DFT results

Crystal, System, Functional, Remark, Shortest bond length Ru-Ru [Å], Longest bond length Ru-Ru [Å], Bond length Ru-N (to the adsorbate) [Å], Bond length Ru-Zr (to the adsorbate) [Å]
Ru(0001) (clean surface), "surface Ru atom (bonded to 9 Ru, and to N and Zr of the adsorbate; 0.1 Å above the adsorbate-free surface's top heavy atom) beside intact adsorbed ZrCp(NMe2)3, adsorbed at an areal density of 0.99/nm²", r2SCAN+rVV10, "partly dissociated, with a bond stretched by over 18%", 2.63, 2.86, 2.23, 2.86